Compound & System & Theory & ⁶⁹Ga quadrupole coupling constant [MHz] & η & Integrated spin magnetization in the atom's Voronoi volume [electrons] & N$_s$↑ − N$_s$↓ in the atom's PAW sphere [electrons] & net p-electron spin within the atom's projector augmented-wave sphere [electrons] & d-orbital spin population in the atom's PAW sphere [electrons] \\
\hline
hexagonal GaN & sodium incorporated on the gallium sublattice (NaGa), charge +1, spin 3/2, about C3v symmetry, nucleus: Ga with 4 N at 1.92 to 1.96 Å, 1.96 Å from the atom with the most spin, mean of 3 alike & hybrid DFT (HSE06) & 15.7 & 0.56 & -0.004 & -0.005 & -0.009 & 0.009 \\